Computed values

r²SCAN gives SnVSe<sub>2</sub> (P-6m2, no. 187) an interband ε2 (0.5 eV) of 39, an interband ε2 (0.75 eV) of 16, an interband ε2 (1 eV) of 17, an interband ε2 (1.25 eV) of 14, an interband ε2 (1.5 eV) of 13 and an interband ε2 (2 eV) of 12.

HSE06 predicts that KGa<sub>3</sub>Cl<sub>8</sub> (C2/m, no. 12) has a calculated band gap of 5.06 eV.

r²SCAN gives Sr<sub>2</sub>AgAu<sub>7</sub> (P-4m2, no. 115) a resistivity times mean free path along worst axis of 22.5 ×10⁻¹⁶ Ω m².

r²SCAN gives Ti<sub>3</sub>NiPt<sub>2</sub> (Cmmm, no. 65) a plasma frequency of 4.53 eV, a rms Fermi velocity of 4.15 ×10⁵ m/s, a resistivity times mean free path of 10.6 ×10⁻¹⁶ Ω m², a lowest plasma frequency of 3.91 eV, a highest plasma frequency of 5.37 eV and a resistivity times mean free path along best axis of 8.06 ×10⁻¹⁶ Ω m².

r²SCAN gives LiRaCuF<sub>6</sub> (P312, no. 149) a hole mass (in the ab plane) of 10 m_e and a hole mass (along c) of 7.9 m_e.

r²SCAN predicts that Ca<sub>2</sub>PtAg (Fm-3m, no. 225) has a wavelength (dip in reflectance) of 470 nm and a reflectance (dip in reflectance) of 41 %.

r²SCAN predicts that Zr<sub>4</sub>Ru<sub>7</sub>P<sub>6</sub> (Im-3m, no. 229) has an interband ε2 (0.5 eV) of 12, an interband ε2 (0.75 eV) of 15, an interband ε2 (1 eV) of 15, an interband ε2 (1.25 eV) of 22, an interband ε2 (1.5 eV) of 29 and an interband ε2 (2 eV) of 19.

r²SCAN+rVV10 gives Tl2AuCl4 (P4/mmm) an electron density of states mass of 15 m_e, an effective density of conduction states at 300 K of 1.4e+21 per cm³, a distance to the next conduction band of its spin of 1.75 eV, a hole mass of 5.0 m_e, a hole density of states mass of 11 m_e and an effective density of valence states at 300 K of 9.4e+20 per cm³.

r²SCAN+rVV10 predicts that C<sub>24</sub>H<sub>30</sub>CdN<sub>4</sub>O<sub>10</sub>S<sub>2</sub> (C2, no. 5) has an elastic constant (C44) of 5.9 GPa, an elastic constant (C55) of 9.2 GPa, an elastic constant (C66) of 6.5 GPa, an elastic constant (C15) of -7.7 GPa, an elastic constant (C25) of 0.5 GPa and an elastic constant (C35) of -1.4 GPa.

r²SCAN+U gives MnTiSb<sub>2</sub>O<sub>8</sub> (Cmmm, no. 65) a distance to the next valence band of its spin of 0.09 eV.

r²SCAN predicts that La<sub>2</sub>MgHfO<sub>6</sub> (R-3, no. 148) has a field gradient Vzz (La) of 16.3 ×10²¹ V/m², a field gradient's asymmetry (La) of 0.00, a quadrupole coupling size (La) of 81.2 MHz, a highest NQR line (La) of 17.4 MHz, a field gradient Vzz (Mg) of 0.41 ×10²¹ V/m² and a field gradient's asymmetry (Mg) of 0.00.

r²SCAN predicts that Sc<sub>3</sub>SeS<sub>3</sub> (I4<sub>1</sub>32, no. 214) has an absorption of a small sphere in water (400 to 700 nm) of 3.8 μm²/μm³ and an absorption of a small sphere in water (700 to 1350 nm) of 13 μm²/μm³.